DFT results

α-cristobalite SiO2(101) with 4.9 single silanols per nm², band of the Mo-O stretch of O bonded to Mo and Si (mixed with the Si-O stretch of O bonded to Mo and Si; one mode per cell) at the reacting site before the step O-MoCl4* + NH3 → O-MoCl3(NH2)* + HCl (earlier: MoCl5 binds at O-H and loses Cl as HCl), 1.6 nm² cell by DFT (PBEsol) (remark: not checked against measurements) -> integrated IR absorption intensity per cell, polarised along the surface normal 380 km/mol
clean Si(111)-2×2 with adatoms, band of the rock of SiH2 bonded to C and Si (mixed with the motion of the slab's own bonds; one mode per cell) at the reacting site after the step SiH3CH3(g) → SiH2CH3* + H* (at an adatom and the nearest rest atom (bare Si and bare Si)), in-plane cell area of 1.5 nm² by DFT (PBEsol) (remark: not checked against measurements; the product may have lower forms; rough, from few k-points) -> in-plane infrared intensity Ix + Iy per cell 1.1 km/mol